First-principles data

Nb$_{2}$ZrHfN$_{4}$ [P2/m], (001) in-plane biaxial strain of -1.6%; GGA-PBEsol; mean atomic volume: 11 Å^3/atom